{"compound": "bismuth indate", "space_group": "R3c", "method": "r²SCAN", "enthalpy of formation [eV atom⁻¹]": -1.54}
{"compound": "TmCoH3", "space_group": "Cmcm", "method": "r²SCAN", "enthalpy of formation [eV atom⁻¹]": -0.57}
{"compound": "Mg4Sc2Zr3N9", "space_group": "Immm", "method": "r²SCAN", "enthalpy of formation [eV atom⁻¹]": -1.58}
{"compound": "A15 Nb3Sb", "method": "r²SCAN", "enthalpy of formation [eV atom⁻¹]": -0.36}
{"compound": "MnTiSiO5", "space_group": "C2/c", "method": "r2SCAN+U", "enthalpy of formation [eV atom⁻¹]": -2.91}
{"compound": "ScRh3O6", "space_group": "R3", "method": "r²SCAN", "enthalpy of formation [eV atom⁻¹]": -1.62}
{"compound": "Ca6NiIn", "space_group": "P2_1/m", "method": "r²SCAN", "enthalpy of formation [eV atom⁻¹]": -0.15}
{"compound": "Mg6GaSi2", "space_group": "P-3m1", "method": "r²SCAN", "enthalpy of formation [eV atom⁻¹]": -0.16}
{"compound": "Ag2GaAl3", "space_group": "P-3m1", "method": "r²SCAN", "enthalpy of formation [eV atom⁻¹]": 0.01}
{"compound": "MgCdZnAs2", "space_group": "I4_1/acd", "method": "r²SCAN", "enthalpy of formation [eV atom⁻¹]": -0.39}
{"compound": "Sc5SbTe5", "space_group": "C2/m", "method": "r2SCAN+rVV10", "enthalpy of formation [eV atom⁻¹]": -1.37}
{"compound": "Nb3Sb2Te5", "space_group": "I-43m", "method": "r²SCAN", "enthalpy of formation [eV atom⁻¹]": -0.46}
{"compound": "aragonite-type praseodymium orthoborate", "method": "HSE06", "enthalpy of formation [eV atom⁻¹]": -3.15}
{"compound": "ZrSb4O8", "space_group": "P-4b2", "method": "r2SCAN+rVV10", "enthalpy of formation [eV atom⁻¹]": -1.89}
{"compound": "AlTiNbO6", "space_group": "P4_2nm", "method": "HSE06", "enthalpy of formation [eV atom⁻¹]": -2.98}
{"compound": "Pb4Sn2TaAsO13", "space_group": "Pc", "method": "r²SCAN", "enthalpy of formation [eV atom⁻¹]": -1.81}
{"compound": "PbRh2TiO6", "space_group": "C2/m", "method": "r²SCAN", "enthalpy of formation [eV atom⁻¹]": -1.64}
{"compound": "PdSi3P4", "space_group": "P-43m", "method": "r²SCAN", "enthalpy of formation [eV atom⁻¹]": -0.20}
{"compound": "lead(II) zirconate", "space_group": "Pbam", "method": "r²SCAN", "enthalpy of formation [eV atom⁻¹]": -2.71}
{"compound": "double perovskite La2NiTiO6", "method": "r2SCAN+U", "enthalpy of formation [eV atom⁻¹]": -3.22}
{"compound": "HgCdTe2", "space_group": "P3m1", "method": "r²SCAN", "enthalpy of formation [eV atom⁻¹]": -0.38}
{"compound": "LaCoSn", "space_group": "P4/nmm", "method": "r²SCAN", "enthalpy of formation [eV atom⁻¹]": -0.52}
{"compound": "Pt2GaAl2Ge", "space_group": "Pnma", "method": "r²SCAN", "enthalpy of formation [eV atom⁻¹]": -0.75}
{"compound": "Pb3Sb4O9", "space_group": "R3", "method": "r²SCAN", "enthalpy of formation [eV atom⁻¹]": -1.25}
{"compound": "Tl2MgNiAl10F36", "space_group": "P-1", "method": "r²SCAN", "enthalpy of formation [eV atom⁻¹]": -3.63}
{"compound": "BiMo3Te3", "space_group": "Imma", "method": "r2SCAN+rVV10", "enthalpy of formation [eV atom⁻¹]": -0.20}
{"compound": "Hf2Zr2Al3C6", "space_group": "P63/mmc", "method": "r²SCAN", "enthalpy of formation [eV atom⁻¹]": -0.76}
{"compound": "CsPb2I5", "space_group": "Cmmm", "method": "r2SCAN+rVV10", "enthalpy of formation [eV atom⁻¹]": -0.96}
{"compound": "TiW3O8", "space_group": "P6_3mc", "method": "r2SCAN+U", "enthalpy of formation [eV atom⁻¹]": -2.17}
{"compound": "Y2BiTe", "space_group": "R-3m", "method": "r²SCAN", "enthalpy of formation [eV atom⁻¹]": -1.35}
{"compound": "BaCu6O4", "space_group": "Pnna", "method": "r2SCAN+U", "enthalpy of formation [eV atom⁻¹]": -1.02}
{"compound": "Ce2CdN2Se2", "space_group": "P4_2/nmc", "method": "HSE06", "enthalpy of formation [eV atom⁻¹]": -1.37}